Task: estimate the DFT-PBE result for Ti₃Zn₂B₅ [R3̄m, #166].
Answer: density ρ 5.18 g/cm³, E_coh 5.74 eV/atom and total density of states (TDOS) at E_F 0.25 per eV per atom

Q: What does r2SCAN+rVV10 give for Mg₂PoTe [Pbam, #55]?
A: The density ρ is 4.58 g/cm³, the decomposition energy (negative if stable) is 19 meV atom⁻¹ and the E_coh is 3.01 eV/atom.

Q: What does DFT-r2SCAN give for Cs₂KTlF₆ [Fm3̄m, #225]?
A: The density ρ is 4.99 g/cm³ and the E_coh is 3.64 eV/atom.

Measurements on MnI2 (P-3m1) find a density of 5.01 g/cm³ (CdI2 type, from X-ray lattice parameters, X-ray diffraction) and a cohesive energy of 175 kcal/mol (CdI2 type).
Task: estimate the r2SCAN+rVV10 result for CdI2-type MnI₂.
Answer: density ρ 5.12 g/cm³ and E_coh 2.94 eV/atom

Task: estimate the DFT-PBE result for VMo4B14 [P-6m2].
Answer: density ρ 6.09 g/cm³, decomposition energy (negative if stable) 35 meV atom⁻¹, E_coh 6.58 eV/atom and total density of states (TDOS) at E_F 0.29 per eV per atom

Q: What does DFT-r2SCAN give for K₃B₆O₁₀Br [R3m, #160]?
A: The density ρ is 2.68 g/cm³, the decomposition energy (negative if stable) is -16 meV atom⁻¹ and the E_coh is 6.01 eV/atom.

Q: What does DFT-PBEsol give for Ti₅Sb₃Se [P6₃/mcm, #193]?
A: The density ρ is 7.06 g/cm³ and the total density of states (TDOS) at E_F is 0.85 per eV per atom.

Q: What does DFT-r2SCAN give for KEu₂BiO [P4/mmm, #123]?
A: The density ρ is 7.13 g/cm³, the decomposition energy (negative if stable) is 112 meV atom⁻¹, the E_coh is 3.69 eV/atom and the total density of states (TDOS) at E_F is 0.25 per eV per atom.

Task: estimate the DFT-r2SCAN result for LiMn₃Co₃P₄ [P6̄m2, #187].
Answer: density ρ 5.95 g/cm³, E_coh 4.16 eV/atom and total density of states (TDOS) at E_F 0.377 per eV per atom

Measurements on Tl2SnTe5 (I4/mcm) find a density of 7.4 g/cm³ (tetragonal, X-ray density).
Q: What does DFT-r2SCAN give for Tl₂SnTe₅ [I4/mcm, #140]?
A: The density ρ is 6.96 g/cm³, the decomposition energy (negative if stable) is 5 meV atom⁻¹ and the E_coh is 2.59 eV/atom.

Task: estimate the DFT-r2SCAN result for Cs2LiScBr6 [Fm-3m].
Answer: density ρ 4.12 g/cm³, decomposition energy (negative if stable) 8 meV atom⁻¹ and E_coh 3.51 eV/atom

Task: estimate the r2SCAN+U result for Li₆Mn₅O₁₂ [C2, #5].
Answer: density ρ 4.07 g/cm³

Q: What does r2SCAN+U give for Sr3LaCrTc3O12 [P1]?
A: The density ρ is 6.37 g/cm³.

Task: estimate the r2SCAN+U result for NaLiNi2O4 [C2/m].
Answer: density ρ 4.82 g/cm³ and decomposition energy (negative if stable) 8 meV atom⁻¹

Q: What does DFT-r2SCAN give for Sc₂FeSi₂ [C2/m, #12]?
A: The density ρ is 4.09 g/cm³.

Task: estimate the DFT-r2SCAN result for CsMnSb [P4/nmm, #129].
Answer: density ρ 4.98 g/cm³, decomposition energy (negative if stable) -117 meV atom⁻¹ and E_coh 2.69 eV/atom

Q: What does DFT-r2SCAN give for Li₂TaNbO₄ [P6̄m2, #187]?
A: The density ρ is 7.68 g/cm³, the decomposition energy (negative if stable) is 0 meV atom⁻¹ and the E_coh is 6.21 eV/atom.

Task: estimate the DFT-r2SCAN result for Ta₄Ge₂B₃ [P6₃/mcm, #193].
Answer: density ρ 12.40 g/cm³, decomposition energy (negative if stable) 764 meV atom⁻¹, E_coh 6.37 eV/atom and total density of states (TDOS) at E_F 0.30 per eV per atom

Task: estimate the DFT-r2SCAN result for SnRuSe [Pmn21].
Answer: density ρ 8.44 g/cm³, decomposition energy (negative if stable) 9 meV atom⁻¹ and E_coh 4.36 eV/atom

Q: What does r2SCAN+rVV10 give for KTlAg2Se2 [P21/m]?
A: The density ρ is 7.05 g/cm³, the decomposition energy (negative if stable) is 14 meV atom⁻¹ and the E_coh is 3.05 eV/atom.

Task: estimate the DFT-r2SCAN result for Ti₃Ga [Pm3̄m, #221].
Answer: density ρ 5.51 g/cm³, decomposition energy (negative if stable) 14 meV atom⁻¹ and total density of states (TDOS) at E_F 0.88 per eV per atom

Q: What does r2SCAN+rVV10 give for TlLuOS [R3̄m, #166]?
A: The density ρ is 8.75 g/cm³ and the E_coh is 5.54 eV/atom.

Q: What does DFT-PBE give for MnCo [P4/mmm, #123]?
A: The density ρ is 8.58 g/cm³, the decomposition energy (negative if stable) is -63 meV atom⁻¹, the E_coh is 4.54 eV/atom and the total density of states (TDOS) at E_F is 0.64 per eV per atom.

Task: estimate the r2SCAN+U result for Ba₂Co₂O₅ [Ama2, #40].
Answer: density ρ 5.63 g/cm³

Q: What does DFT-r2SCAN give for SrEu(CO₃)₂ [Pm, #6]?
A: The density ρ is 4.51 g/cm³, the decomposition energy (negative if stable) is 18 meV atom⁻¹ and the E_coh is 6.04 eV/atom.

Q: What does r2SCAN+rVV10 give for NbNCl [Pmmn, #59]?
A: The density ρ is 4.51 g/cm³, the decomposition energy (negative if stable) is 26 meV atom⁻¹, the E_coh is 5.70 eV/atom and the total density of states (TDOS) at E_F is 0.25 per eV per atom.

Experiment gives CrF2 (P21/c) a density of 3.79 g/cm³ (298 K).
Q: What does r2SCAN+U give for CrF₂ [Immm, #71]?
A: The density ρ is 3.92 g/cm³ and the decomposition energy (negative if stable) is 79 meV atom⁻¹.

Task: estimate the DFT-r2SCAN result for ThMn12-type YCo₁₂.
Answer: density ρ 8.42 g/cm³, decomposition energy (negative if stable) 9 meV atom⁻¹, E_coh 4.72 eV/atom and total density of states (TDOS) at E_F 0.79 per eV per atom

Task: estimate the DFT-r2SCAN result for Co₅Ga₃ [Pbam, #55].
Answer: density ρ 8.83 g/cm³, decomposition energy (negative if stable) 76 meV atom⁻¹, E_coh 4.08 eV/atom and total density of states (TDOS) at E_F 0.65 per eV per atom

Task: estimate the DFT (LDA) result for RbBiS2 [R-3m].
Answer: density ρ 5.51 g/cm³

Q: What does DFT-r2SCAN give for SmIr [Pm-3m]?
A: The density ρ is 13.43 g/cm³ and the total density of states (TDOS) at E_F is 0.203 per eV per atom.

Q: What does DFT-r2SCAN give for V₉Ir₃Si₄ [Pmm2, #25]?
A: The density ρ is 9.25 g/cm³, the E_coh is 5.76 eV/atom and the total density of states (TDOS) at E_F is 0.572 per eV per atom.